First-principles data

With HSE03, we obtain for Mo1 Re1 S2 Te2 (Cm) (strained +3.6% in shear between [001] and [010]) a calculated band gap of 0.00 eV.